Computed values

Q: What does optB88-vdW//rev-vdW-DF2 give for the reaction RuOF* → RuO* + F* on Ru(0001) precovered with 5.9 I per nm² (1.02 nm² cell) (remark: the same calculation in rev-vdW-DF2 missed its lab check on clean surfaces' barriers; the barrier may be too low, as DFT didn't follow the whole path)?
A: The forward barrier E_a,fwd, referenced to the adsorbed reactant is 0.70 eV, the E_a,rev (from separately adsorbed products) is 1.07 eV and the difference in gas-referenced transition-state energy between the covered and clean surfaces (covered − clean) is 0.80 eV.

Q: What does RPBE//rev-vdW-DF2 give for C2H4* → CH2CH* + H* on Al/Ni-terminated NiAl(110) with 6.4 preadsorbed Al(CH3) per nm² (simulation cell of 0.94 nm² in the surface plane) (remark: the layer rearranges into a higher form than its reference, and a lower one may exist; only an estimate, as no saddle converged)?
A: The forward barrier E_a,fwd, referenced to the adsorbed reactant is 2.34 eV, the E_a,rev (from separately adsorbed products) is 0.57 eV and the transition-state energy relative to the gas-phase reactant is 2.41 eV.

Task: estimate the optB88-vdW//rev-vdW-DF2 result for the reaction B2* → 2 B* on Si-terminated tetragonal WSi2(112) (remark: the same calculation in rev-vdW-DF2 missed its lab check; the surface itself rearranges; the barrier may be too low, as DFT didn't follow the whole path).
Answer: forward barrier E_a,fwd, referenced to the adsorbed reactant 1.62 eV

Q: What does rev-vdW-DF2 give for dissociative splitting of O2(ads) to 2 O(ads) over Si-terminated Mo5Si3 (110) (remark: this method missed its lab check; it probably has a faster way to split)?
A: The forward barrier E_a,fwd, referenced to the adsorbed reactant is 0.05 eV and the transition-state energy relative to the gas-phase reactant is -2.74 eV.

Task: estimate the optB88-vdW//rev-vdW-DF2 result for the reaction Mo(PhEt)2* → Mo(cyclo[C(CHCH3)CHCHCHCHCH])(PhEt)* + H* on Mo(110) precovered with 9.1 NH per nm² (1.75 nm² cell, PhEt: ethylbenzene) (remark: the same calculation in rev-vdW-DF2 missed its lab check on clean surfaces' barriers; the program warned about an electronic state; the layer rearranges into a higher form than its reference, and a lower one may exist).
Answer: forward barrier E_a,fwd, referenced to the adsorbed reactant 0.85 eV

Task: estimate the RPBE//rev-vdW-DF2 result for the reaction Co(iPr-dad)* → Co* + iPr-dad* on Si-terminated CoSi2(111) (iPr-dad: 1,4-diisopropyl-1,4-diazabutadiene) (remark: the saddle has no imaginary mode on a rigid slab; the surface itself rearranges; a much lower path may exist; DFT didn't follow the whole path).
Answer: forward barrier E_a,fwd, referenced to the adsorbed reactant 1.31 eV

Q: What does r2SCAN+rVV10//rev-vdW-DF2 give for the surface reaction CF4_ads → CF3_ads + F_ads on single-crystal Ir(111) (remark: the same calculation in rev-vdW-DF2 missed its lab check)?
A: The forward barrier E_a,fwd, referenced to the adsorbed reactant is 2.04 eV and the transition-state energy relative to the gas-phase reactant is 1.79 eV.

Task: estimate the rev-vdW-DF2 result for the reaction Ni(tmeda)* → Ni(CH3N(CH3)CH2CHN(CH3)CH3)* + H* on Ni-terminated δ-Ni2Si(100) (axes b < a < c) (tmeda: tetramethylethylenediamine) (remark: this method missed its lab check; the barrier may be too low, as DFT didn't follow the whole path).
Answer: forward barrier E_a,fwd, referenced to the adsorbed reactant 1.10 eV

Task: estimate the RPBE//rev-vdW-DF2 result for the reaction Al(CH3)3Cl* → Al(CH3)3* + Cl* on Al/Sc-terminated Al3Sc(111) (remark: an adsorbate has partly split; the path may rise further; only an estimate, as no saddle converged).
Answer: forward barrier E_a,fwd, referenced to the adsorbed reactant 0.20 eV

Task: estimate the RPBE//rev-vdW-DF2 result for the surface reaction CF2C(O)CHC(CF)O_ads → CC(O)CHC(CF2)O_ads + F_ads on single-crystal Cu(111).
Answer: forward barrier E_a,fwd, referenced to the adsorbed reactant 0.65 eV

Q: What does r2SCAN+rVV10//rev-vdW-DF2 give for the reaction NiI2* → NiI* + I* on Ni/Si-terminated NiSi(111) (remark: the same calculation in rev-vdW-DF2 missed its lab check)?
A: The forward barrier E_a,fwd, referenced to the adsorbed reactant is 0.12 eV.

Q: What does optB88-vdW//rev-vdW-DF2 give for the reaction Mo(HCl)(NH2)Cl3* → Mo(NH2)Cl3* + HCl* on Mo/N-terminated β-Mo2N(001) (remark: the same calculation in rev-vdW-DF2 missed its lab check)?
A: The forward barrier E_a,fwd, referenced to the adsorbed reactant is 0.20 eV.

Q: What does rev-vdW-DF2 give for the formation of SiBr2* and an adsorbed bromine atom from SiBr3* on silicon-terminated C49-type TiSi2(021) (Miller indices for a < c < b) (remark: this method missed its lab check; the saddle is mainly another motion than the bond's breaking)?
A: The forward barrier E_a,fwd, referenced to the adsorbed reactant is 0.25 eV.

Q: What does r2SCAN+rVV10//rev-vdW-DF2 give for the reaction SiHOC(CH3)(CHC(CH3)(O))* → SiOC(CH3)(CHC(CH3)(O))* + H* on Ru/Si-terminated CsCl-type RuSi(110) (remark: the same calculation in rev-vdW-DF2 missed its lab check)?
A: The forward barrier E_a,fwd, referenced to the adsorbed reactant is 0.87 eV.

Q: What does optB88-vdW//rev-vdW-DF2 give for the dissociation of adsorbed CH3O into adsorbed HCHO and H on the Co/Si-terminated CoSi(100) surface (remark: the same calculation in rev-vdW-DF2 missed its lab check)?
A: The forward barrier E_a,fwd, referenced to the adsorbed reactant is 0.81 eV.

Q: What does rev-vdW-DF2 give for the reaction HF* → F* + H* on Mo/Si-terminated tetragonal MoSi2(110) (remark: this method missed its lab check)?
A: The forward barrier E_a,fwd, referenced to the adsorbed reactant is 0.37 eV and the transition-state energy relative to the gas-phase reactant is 0.01 eV.

Task: estimate the optB88-vdW//rev-vdW-DF2 result for Al(CH3CH(CH2)CH3)3F* decomposition to Al(CH3CH(CH2)CH3)3* + F* on the Al termination of RuAl(100) (remark: the same calculation in rev-vdW-DF2 missed its lab check; only an estimate, as no saddle converged).
Answer: forward barrier E_a,fwd, referenced to the adsorbed reactant 1.83 eV

Task: estimate the RPBE//rev-vdW-DF2 result for the surface reaction C2H2_ads → CHC_ads + H_ads on single-crystal Ni(111).
Answer: forward barrier E_a,fwd, referenced to the adsorbed reactant 1.24 eV and transition-state energy relative to the gas-phase reactant -0.75 eV

Q: What does RPBE//rev-vdW-DF2 give for the reaction CH3Cl* → CH3* + Cl* on W(110) (remark: a structure isn't fully relaxed)?
A: The forward barrier E_a,fwd, referenced to the adsorbed reactant is 0.44 eV and the transition-state energy relative to the gas-phase reactant is 0.37 eV.

Q: What does RPBE//rev-vdW-DF2 give for the dissociation of adsorbed TiF into adsorbed Ti and F on Al-terminated Al3Ti(110)?
A: The forward barrier E_a,fwd, referenced to the adsorbed reactant is 1.22 eV.

Task: estimate the RPBE//rev-vdW-DF2 result for the reaction CH3CH* → CH3* + CH* on Co(0001).
Answer: forward barrier E_a,fwd, referenced to the adsorbed reactant 1.10 eV

Q: What does RPBE//rev-vdW-DF2 give for TiI* -> Ti* + I* on TiN(100) terminated by both N and Ti (remark: the top lies below the separated reactants or products)?
A: The forward barrier E_a,fwd, referenced to the adsorbed reactant is 0.99 eV.

Task: estimate the optB88-vdW//rev-vdW-DF2 result for the reaction CHNH* → CNH* + H* on Al-terminated Al3Ta(110) (remark: the same calculation in rev-vdW-DF2 missed its lab check).
Answer: forward barrier E_a,fwd, referenced to the adsorbed reactant 1.53 eV

Task: estimate the optB88-vdW//rev-vdW-DF2 result for the reaction Ir(EtCp)* → Ir(cyclo[C(CHCH3)CHCHCHCH])* + H* on Si-terminated IrSi(011) (axes b < a < c) (remark: the same calculation in rev-vdW-DF2 missed its lab check; the barrier may be too low, as DFT didn't follow the whole path).
Answer: forward barrier E_a,fwd, referenced to the adsorbed reactant 0.81 eV